formula & case & functional & remark & Δμ_z of the cell on adsorption, with z along the outward normal and positive meaning positive end outward [e Å] & zero-point energy correction to the adsorption energy [eV] & ΔS_ads^harm at 250 °C, 1 bar [J/(mol K)] \\
\hline
β-Si3N4(0001) surface terminated with 6.0 OH nm⁻² and 6.0 NH nm⁻² & ethanol adsorbed, 1.50 nm² cell & r2SCAN+rVV10 & the slab has a lower form & 0.59 & 0.06 & -161 \\
OH-terminated amorphous SiO2 (4.1 OH nm⁻²) & dicarbonyl(methylcyclopentadienyl)(nitrosyl)molybdenum adsorbed, 1.45 nm² cell & r2SCAN+rVV10 & one patch of a glass that a learned potential made; the slab has a lower form & 0.32 & 0.05 & -217 \\